Simulation summary

## α-quartz SiO2(0001) with 9.7 geminal silanols/nm² and 5.6 added HF/nm², one impact of a neutral 50 eV Ar atom, along the surface normal, aiming point 0.1 Å from the uppermost Si atom, trajectory missing O 3.1 Å above the top by 0.63 Å and H 2.6 Å above the top by 0.63 Å, 0 K slab
r2SCAN molecular dynamics results
remark: the total energy wasn't well conserved; one trajectory, not a mean
kinetic energy of the atoms that stay (at the run's end, after 246 fs): 14.52 eV
gain in potential energy (at the run's end, after 246 fs): 18.03 eV
energy carried off by the damping that stands for the surrounding solid (at the run's end, after 246 fs): 10.44 eV

## hydroxylated monoclinic HfO2(-111), with 2.3 terminal OH and 2.3 bridging OH per nm², after adding 6.1 HF per nm², one impact of a neutral 25 eV Ar atom, incident along the normal, aimed at a point 0.1 Å from the highest Hf atom, on a line that passes 1.56 Å from H 0.9 Å above the top and 1.62 Å from H 0.8 Å above the top, slab at 0 K
r2SCAN molecular dynamics results
remark: the total energy wasn't well conserved; one trajectory, not a mean
kinetic energy of the atoms that stay (at the run's end, after 435 fs): 5.75 eV
gain in potential energy (at the run's end, after 435 fs): 11.11 eV
energy carried off by the damping that stands for the surrounding solid (at the run's end, after 435 fs): 7.47 eV